{"formula": "a-SiO2 slab with 4.1 surface OH per nm²", "case": "reaction O-H* + Hf(MeCp)2Me(OMe) → O-Hf(MeCp)2(OMe)* + CH4 (Hf(MeCp)2Me(OMe) = methoxo(methyl)bis(methylcyclopentadienyl)hafnium) at a full inhibitor layer of butylphosphonic acid (bound by BuPO3H2 + OH* → PC4H10O3* + H2O; 3.4 per nm²), less one molecule per cell,, 1.45 nm² cell, gas at 10 Pa", "xc": "transition-state theory on optB88-vdW//r2SCAN+rVV10", "remark": "not checked against measurements; a spectator ligand has slipped on or left its metal; one patch of a glass that a learned potential made; the slab has a lower form; with estimated vibrations", "log10 of the net rate per site in s⁻¹, ignoring competing reactions (150 °C)": -4.1, "log10 of the net rate per site in s⁻¹, ignoring competing reactions (250 °C)": -4.0, "log10 of the net rate per site in s⁻¹, ignoring competing reactions (350 °C)": -3.9}